surface reaction IrF₆(ads) + Si(ads) → IrF₅(ads) + SiF(ads) on Ir(211) bearing 3.7 preadsorbed Si per nm², A = 1.09 nm² / rev-vdW-DF2 (remark: this method missed its lab check on clean surfaces' barriers; only an estimate, as no saddle converged; the clean surface's value is doubtful; it binds differently on the clean surface) / energy of the transition state less that on the clean surface, both relative to the gas 0.10 eV
reaction Ru(EtCp)2* → Ru(EtCp)* + (EtCp)* on Ru(0001) precovered with 3.8 CO per nm², A = 1.59 nm² / optB88-vdW//rev-vdW-DF2 (remark: the same calculation in rev-vdW-DF2 missed its lab check on clean surfaces' barriers; the clean surface's value is doubtful; the saddle is mainly another motion than the bond's breaking) / energy of the transition state less that on the clean surface, both relative to the gas -0.74 eV
the reaction Ti(CH3)Cl3* → Ti(CH3)Cl2* + Cl* on Si-terminated C54-TiSi2(111) precovered with 5.9 I per nm², 1.36 nm² cell / optB88-vdW//rev-vdW-DF2 (remark: the same calculation in rev-vdW-DF2 missed its lab check on clean surfaces' barriers; the layer has a lower arrangement that the search missed; it binds differently on the clean surface) / energy of the transition state less that on the clean surface, both relative to the gas 0.10 eV
CH₃CH₂OH* → CH₃CHOH* + H* on Rh(111) with 2.5 Me-amd per nm², 1.57 nm² cell, Me-amd: N,N'-dimethylacetamidinate / rev-vdW-DF2 (remark: this method missed its lab check on clean surfaces' barriers; it binds differently on the clean surface; the clean surface's cell may differ in width) / energy of the transition state less that on the clean surface, both relative to the gas 0.05 eV